Calculations on ordered In$_{1.5}$Al$_{1.5}$NSb$_2$ [P3m1] with MACE-MPA-0 (machine-learned potential) (remark: without LO-TO splitting) yield a highest phonon wavenumber at q = 0 (without LO–TO splitting) of 632 cm⁻¹.

Calculations on PbFCl [P4/nmm] (constrained to the BaFCl lattice) with GGA-PBE (remark: without LO-TO splitting) yield a highest phonon wavenumber at q = 0 (without LO–TO splitting) of 255 cm⁻¹.

With rigid-ion Morse (force field), we obtain for ordered SrZr$_{0.5}$Ti$_{0.5}$O$_3$ [Fm-3m] (remark: without LO-TO splitting) a highest phonon wavenumber at q = 0 (without LO–TO splitting) of 927 cm⁻¹.

With GGA-PBE, we obtain for a sheet of ordered VCl$_{1.5}$Br$_{1.5}$ (remark: without LO-TO splitting) a highest phonon wavenumber at q = 0 (without LO–TO splitting) of 325 cm⁻¹.

Calculations on RbPb$_2$PBr$_2$ [P-6m2] (+1% (0001) biaxial strain) with GGA-PBE (remark: without LO-TO splitting) yield a highest phonon wavenumber at q = 0 (without LO–TO splitting) of 192 cm⁻¹.

Calculations on ordered Mg$_{0.5}$Cd$_{0.5}$SnO$_3$ [R3] with MACE-MPA-0 (machine-learned potential) (remark: without LO-TO splitting) yield a highest phonon wavenumber at q = 0 (without LO–TO splitting) of 601 cm⁻¹.

With PET-OMat-S (machine-learned potential), we obtain for HfVGa$_4$ [Pmmm] (remark: without LO-TO splitting) a highest phonon wavenumber at q = 0 (without LO–TO splitting) of 250 cm⁻¹.

With PBE+D3(BJ), we obtain for alpha-titanium nitride bromide (remark: without LO-TO splitting) a highest phonon wavenumber at q = 0 (without LO–TO splitting) of 643 cm⁻¹.

Calculations on SnPbSe$_2$ [R-3m] (-2.4% (10-10) biaxial strain) with PET-MAD-S 1.6 (machine-learned potential) (remark: without LO-TO splitting) yield a highest phonon wavenumber at q = 0 (without LO–TO splitting) of 140 cm⁻¹.

Calculations on ordered AlP$_{0.5}$As$_{0.5}$ [Cm] with GFN1-xTB (tight binding) (remark: without LO-TO splitting) yield a highest phonon wavenumber at q = 0 (without LO–TO splitting) of 400 cm⁻¹.

Calculations on Ba$_2$AlTaO$_6$ (barium aluminum tantalate) [P4/mmm] with GGA-PBEsol (remark: without LO-TO splitting) yield a highest phonon wavenumber at q = 0 (without LO–TO splitting) of 707 cm⁻¹.

With PBE+D3(BJ), we obtain for CdZnAsBr [R3m] (constrained to the CdZnAsI lattice) (remark: without LO-TO splitting) a highest phonon wavenumber at q = 0 (without LO–TO splitting) of 248 cm⁻¹.